With transition-state theory on optB88-vdW//r2SCAN+rVV10 (no better than guessing on published processes), we obtain for the initial uptake of Si3H8 with no inhibitor on H-terminated Si(110) with every top Si atom bearing one H, relative to amorphous SiO$_2$ carrying 4.1 OH per nm² (precursor at 10 Pa) (remark: r2SCAN+rVV10 missed its lab check on sticking probabilities; first steps on ideal surfaces, not a film's selectivity; one patch of a glass that a learned potential made; the slab has a lower form; this approach missed its lab check on selectivity) a log10 of the uptake rate on H-terminated Si(110) over that on SiO2 (400 °C) of -9.2, a log10 of the uptake rate on H-terminated Si(110) over that on SiO2 (500 °C) of -7.9 and a log10 of the uptake rate on H-terminated Si(110) over that on SiO2 (600 °C) of -6.9.